{"formula": "zinc-blende GaAs", "sg": "F-43m", "case": "interstitial W, charge +1, spin 1/2, about C3v symmetry, nucleus: As with 4 Ga at 2.46 to 2.50 Å and 1 W at 2.89 Å, 2.89 Å from the atom with the most spin, mean of 3 alike", "xc": "DD-PBE0 on HSE06 geometries", "remark": "the isotropic part lacks core polarization", "A_iso(⁷⁵As) [MHz]": -5.09, "axial component T of the As-75 hyperfine tensor (A∥ = a_iso + 2T) [MHz]": -2.74}